DFT-r2SCAN gives the Ti_Nb defect in Nb₂VPd₉ (P4/mmm) (1 in 4) a net spin moment of the cell of 5.558 μB and a largest spin moment on one atom of 2.276 μB.
AM05 gives the Si_As defect in ordered Cs₁.₅Na₁.₅As (R3̄m) (1 in 8) a net spin moment of the cell of 1.1 μB and a largest spin moment on one atom of 0.203 μB.
r2SCAN+rVV10 gives the Co_Zn defect in ilmenite-type zinc metagermanate (R3̄) (25% Co) a net spin moment of the cell of 3 μB and a largest spin moment on one atom of 2.616 μB.
DFT-PBEsol predicts that Zr substituting for Ta (site 2 of 2) in SrTa2V2O11 (Cm) (1 in 4) (remark: doubtful: the moment doesn't fit the electron count, so bands are partly filled on this k-mesh) has a net spin moment of the cell of 0.744 μB and a largest spin moment on one atom of 0.137 μB.
vdW-DF-cx predicts that the In_Sb⁰ defect (site 1 of 3) in In₃Al₄As₄Sb₃ (Cm) (42-atom cell) (remark: doubtful: the moment doesn't fit the electron count, so bands are partly filled on this k-mesh) has a net spin moment of the cell of 1.093 μB and a largest spin moment on one atom of 0.235 μB.
r2SCAN+D3(BJ) predicts that the As_Te defect in ordered GaTe₀.₅Se₀.₅ (P6̄m2) (1 in 8) (remark: doubtful: the moment doesn't fit the electron count, so bands are partly filled on this k-mesh) has a net spin moment of the cell of 0.556 μB and a largest spin moment on one atom of 0.053 μB.
rMS-RPBEl predicts that the V_Se⁰ defect in FeSeS (P2₁3) (24-atom cell) has a net spin moment of the cell of 6 μB and a largest spin moment on one atom of 2.015 μB.
DFT (LDA) gives Sn substituting for Al (next to 2 Co and 6 Fe) in FeCoAl2 (Pmma) (1 in 16) (remark: doubtful: the result may owe much to the strain of another method's geometry) a net spin moment of the cell of 3.491 μB and a largest spin moment on one atom of 1.159 μB.
PBEsol+SOC predicts that the Ag_Lu defect in zircon lutetium orthovanadate (1 in 6) (remark: doubtful: the moment doesn't fit the electron count, so bands are partly filled on this k-mesh) has a net spin moment of the cell of 1.834 μB, a largest spin moment on one atom of 0.490 μB and a largest orbital moment on one atom, in size of 0.246 μB.
DFT-r2SCAN gives the Alᵢ⁰ defect in La₂ScAlO₆ (R3) (30-atom cell) (remark: doubtful) a net spin moment of the cell of 0.281 μB and a largest spin moment on one atom of 0.071 μB.
DFT-r2SCAN gives the Hᵢ⁰ defect in TaNbO₅ (Cc) (28-atom cell) a net spin moment of the cell of 1 μB and a largest spin moment on one atom of 0.351 μB.
DFT-PBEsol predicts that a neutral In vacancy (site 2 of 4) in In4Al3P6As (R3m) (42-atom cell) (remark: doubtful) has a net spin moment of the cell of 0.218 μB and a largest spin moment on one atom of 0.035 μB.
DFT-PBEsol predicts that the V_Fe⁰ defect in Fe₂GaSi (P4/mmm) (32-atom cell) (remark: doubtful) has a net spin moment of the cell of 2.777 μB.
DFT-r2SCAN gives the Ru_Ta defect in M-yttrium tantalate (1 in 4) a net spin moment of the cell of 3 μB.
r2SCAN+rVV10 gives the Fe_Sn defect in IrSn (P3̄m1) (1 in 18) (remark: doubtful) a net spin moment of the cell of 4.331 μB.
HSEsol gives the Ge_Sb defect in NaBeSb (P6₃/mmc) (1 in 8) (remark: doubtful) a net spin moment of the cell of 0.000 μB and a largest spin moment on one atom of 0.000 μB.
r2SCAN+rVV10 gives the v_O⁰ defect (site 8 of 12) in V₅O₁₂ (P1) (34-atom cell) a net spin moment of the cell of 4 μB and a largest spin moment on one atom of 0.754 μB.
r2SCAN+D3(BJ)-ATM predicts that the F_O defect (4-fold site) in lithium superoxide (LiO₂) (P2₁/c) (1 in 32) (remark: doubtful: the cell isn't fully relaxed) has a net spin moment of the cell of 1 μB and a largest spin moment on one atom of 0.406 μB.
r2SCAN+D3(BJ)-ATM gives Nb substituting for Si (6-fold site) in BaSi4O9 (P-6c2) (1 in 8) a net spin moment of the cell of 1 μB and a largest spin moment on one atom of 0.590 μB.
DFT-r2SCAN gives the N_O defect (next to 4 Mg and 2 Ni) in MgNiO₂ (Pmmm) (1 in 24) a net spin moment of the cell of 1 μB and a largest spin moment on one atom of 1.663 μB.
DFT-PBEsol gives Ge substituting for P in Zn4P6N12O (I-43m) (1 in 12) a net spin moment of the cell of 1 μB and a largest spin moment on one atom of 0.070 μB.
r2SCAN+D3(BJ) predicts that the N_S defect (site 2 of 2) in ordered AlSCl₀.₅Br₀.₅ (Cm) (1 in 12) has a net spin moment of the cell of 1 μB and a largest spin moment on one atom of 0.606 μB.
DFT-PBEsol gives Zr substituting for Bi in a sheet of Bi2Sb2S3Te3 (1 in 4) (remark: doubtful) a net spin moment of the cell of 0.329 μB and a largest spin moment on one atom of 0.030 μB.
DFT-PBEsol predicts that vanadium on the copper site in wurtzite-stannite Cu₂HgSiS₄ (1 in 8) has a net spin moment of the cell of 2.019 μB and a largest spin moment on one atom of 1.882 μB.
DFT-PBEsol predicts that the Fe_Si defect in cristobalite silica (P4₁2₁2) (12.5% Fe) has a net spin moment of the cell of 4 μB and a largest spin moment on one atom of 2.856 μB.
DFT-r2SCAN predicts that Ni substituting for Ta in wolframite-type ScTaO4 (P2/c) (1 in 4) has a net spin moment of the cell of 1 μB and a largest spin moment on one atom of 0.354 μB.
AK13 predicts that the Ga_Ni defect in Rb₂CaNiF₆ (Fm3̄m) (1 in 4) has a net spin moment of the cell of 5 μB and a largest spin moment on one atom of 1.536 μB.
r2SCAN+D4 gives the V_Mg⁰ defect (site 2 of 2) in Mg₂Cd₄HgSe₇ (R3m) (42-atom cell) (remark: doubtful: the moment doesn't fit the electron count, so bands are partly filled on this k-mesh) a net spin moment of the cell of 1.598 μB and a largest spin moment on one atom of 0.279 μB.
SOGGA gives the Sn_Bi defect (site 2 of 2) in CaBi₂ZrO₆ (R3) (1 in 8) a net spin moment of the cell of 0.998 μB and a largest spin moment on one atom of 0.323 μB.
DFT-r2SCAN gives the Sbᵢ⁰ defect in EuCuSb (P6₃/mmc) (24-atom cell) a net spin moment of the cell of 55.18 μB and a largest spin moment on one atom of 6.861 μB.
DFT (LDA) predicts that the v_Al⁰ defect in VAl₁₂ (Im3̄) (52-atom cell) (remark: doubtful) has a net spin moment of the cell of 0.000 μB.
DFT (LDA) gives the V_Sb⁰ defect (site 4 of 5) in ordered In₀.₂₅Al₀.₇₅As₀.₃₇₅Sb₀.₆₂₅ (R3m) (48-atom cell) (remark: doubtful) a net spin moment of the cell of 0.000 μB and a largest spin moment on one atom of 0.000 μB.